Calculated properties

We ran HSEsol on Ag16Al16Te7Se24S [C2, no. 5] and found that its ΔEf is -0.68 eV atom⁻¹.

We ran HSE06 with spin-orbit coupling on CaY2Te4 [P2/m] and found that its theoretical electronic band gap is 0.91 eV.

When the (001) surface of ordered Mg0.5Hg0.5S [P-4m2, no. 115] is calculated with r2SCAN+rVV10, the electron affinity χ from a semilocal functional is 4.71 eV and the semilocal ionization energy is 6.22 eV.

When Mg14CdFeSi8O32 [P-1, no. 2] is calculated with r2SCAN+U (remark: the magnetic order is undecided), the net magnetization is 0.07 μB per atom.

We ran HSE06 on wurtzite boron monophosphide and found that its ΔEf is -0.48 eV atom⁻¹. In the lab, BP (phase not stated) shows a formation enthalpy of -27.6 kcal/mol (298 K, crystalline, fluorine bomb calorimetry).

We ran HSE06 on V3SeCl7 [P63mc, no. 186] and found that its theoretical minimum direct band gap is 2.24 eV and its theoretical band gap with SOC is 2.24 eV.

When a neutral vacancy on the Se sublattice in K2Pt3SnSe6 [R-3m, no. 166] (Se-rich) is calculated with r2SCAN+rVV10, the formation energy E_f is 3.09 eV.

When the Co interstitial in Ca2Hf7O16 [R-3, no. 148] is calculated with r2SCAN, the binding energy (BE) of one additional Co atom is -4.40 eV, the volume occupied by a single inserted Co atom is 8.7 Å^3 and the change in total magnetic moment of the cell on adding one Co atom is 1 Bohr magnetons.

When the (02-21) surface of Ti7Sn4 [R-3m, no. 166] is calculated with the study of adsorption in BEEF-vdW (on RPBE's structures), the σ_BEEF-vdW(ΔE_ads(Cl)) is 0.15 eV.

When Pb8Te [I4/mmm, no. 139] is calculated with r2SCAN, the ΔEf is -0.01 eV atom⁻¹.

We ran r2SCAN+rVV10 on the (131) surface of Sc3GeSe2 [C2/m, no. 12] and found that its surface energy σ is 0.83 J m⁻².

When HfFeAs [Pnma] is calculated with r2SCAN, the modulus of rigidity (G) is 77 GPa and the elastic modulus (E) is 196 GPa.

We ran r2SCAN on Mo2NiSb [C2/m, no. 12] and found that its crystal density is 9.77 g/cm^3, its formation energy with respect to competing phases is 294 meV per atom, its crystal binding energy relative to isolated atoms is 4.45 eV atom⁻¹ and its electronic DOS g(EF) is 0.63 per eV per atom.

We ran r2SCAN on the (110) surface of β-molybdenum digermanide (slab: large) and found that its energy of nitrogen adsorption with the regularized-restored SCAN (r²SCAN) functional is -0.16 eV, its energy of oxygen adsorption with the regularized-restored SCAN (r²SCAN) functional is -0.56 eV and its r2SCAN adsorption energy of N relative to that of O is 0.401 eV.

We ran r2SCAN on TlZrF5 [P21/c, no. 14] and found that its ΔEf is -3.51 eV atom⁻¹.

We ran r2SCAN+rVV10 on ordered GaAl2O5 [Pnnm, no. 58] and found that its volume is 11.9 Å³/atom.

When Ni5Si2 [Cccm, no. 66] is calculated with RPBE, the E_ads(H) from RPBE is -0.63 eV and the OH adsorption energy (RPBE) is -0.34 eV.

We ran r2SCAN+rVV10 on LaYSc2Te6 [P21/m, no. 11] and found that its net magnetization is 0.00 μB per atom.

When the (12-32) surface of Ru4AlGe3 [R3, no. 146] is calculated with r2SCAN, the surface energy σ is 2.19 J m⁻².

We ran r2SCAN+U on the (40-1) surface of vanadium(IV) oxide(B) [C2/m, no. 12] and found that its surface energy σ is 0.85 J m⁻².

When Ruddlesden-Popper dibarium stannate [I4/mmm, no. 139] is calculated with derived from HSE06, and from the study of doping limits (r2SCAN, against HSE06's band edges), the doping-limit window width is 3.58 eV.

We ran r2SCAN on the (021) surface of La3Co2Al3 [Cmcm, no. 63] and found that its electron work function is 2.77 eV.

We ran band alignment in G0W0 (on r2SCAN's bands) on the (100) surface of massicot (lead monoxide) and found that its G₀W₀ ionisation potential (IP) is 5.84 eV and its G0W0 electron affinity of the most stable surface is 2.77 eV.

When GaGeSe [R-3m] is calculated with r2SCAN+rVV10, the ΔEf is -0.44 eV atom⁻¹.

We ran derived from HSE06, and from the study of doping limits (r2SCAN, against HSE06's band edges) on Cu2ZnSiSeS3 [Cm, no. 8] and found that its doping-limit window width is 0.64 eV.

We ran r2SCAN+rVV10, against HSE06's band edges on the Ca interstitial in uzonite (tetraarsenic pentasulfide) and found that its donor depth below Ec is 0.66 eV and its depth of the defect's deepest level from the nearer band edge is 1.14 eV.

When C15 HfCr2 is calculated with r2SCAN, the ΔEf is 0.09 eV atom⁻¹.

When Nb7Te6 [P-1, no. 2] is calculated with r2SCAN, the crystal density is 7.59 g/cm^3, the formation energy with respect to competing phases is 1 meV per atom, the crystal binding energy relative to isolated atoms is 4.99 eV atom⁻¹ and the electronic DOS g(EF) is 0.44 per eV per atom.

We ran r2SCAN+U on nickel orthoarsenate [P21/c, no. 14] (remark: the magnetic order is undecided) and found that its highest magnetic moment on any atom is 1.71 Bohr magnetons, its volume magnetization μ0M is 0.16 T and its energy of the lowest non-ferromagnetic order relative to the ferromagnetic state is -12 meV per magnetic atom.

When Pb2Ir2O7 [Fd-3m] is calculated with r2SCAN, the bulk modulus B is 173 GPa.

When the (102) surface of Zn4TeSe2S [I-42m, no. 121] is calculated with r2SCAN, the VBM depth below vacuum is 5.86 eV.

We ran r2SCAN, harmonic on Ba2Sc2O5 [Ima2, no. 46] and found that its softest optical mode frequency at the Γ point (r2SCAN, negative for an unstable mode) is 85 cm⁻¹, its highest zone-centre mode frequency from r²SCAN, neglecting LO–TO splitting is 720 cm⁻¹, its r2SCAN minimum phonon frequency ω_min over cell-doubling modes (< 0 if imaginary) is 49 cm⁻¹, its softest unstable phonon frequency calculated with the r2SCAN functional (negative, or 0 if there is none) is 0 cm⁻¹, its highest phonon frequency calculated with r2SCAN is 734 cm⁻¹ and its average phonon frequency ⟨ω⟩ calculated with r2SCAN is 285 cm⁻¹.